monoclinic HfO2 (P2_1/c), pair made of Hf-site Y and O-site C, charge 0, spin 1/2, on the O site with 3 Hf at a mean 2.08 Å, about C1 symmetry, nucleus: Hf with 7 O at 2.04 to 2.24 Å, 3.15 Å from the atom with the most spin by PBEsol on HSE06 geometries → net spin on the atom (in its Voronoi cell) 0.012 electrons
4H-SiC, pair made of the C self-interstitial and Si-site vanadium, 4H polytype, charge +1, spin 1, on the quasi-cubic site of Si, about C3v symmetry, nucleus: Si with 4 C at 1.86 to 1.92 Å, 3.93 Å from the atom with the most spin, mean of 3 alike by PBEsol on HSE06 geometries (remark: the ground state is unsure) → net spin on the atom (in its Voronoi cell) 0.025 electrons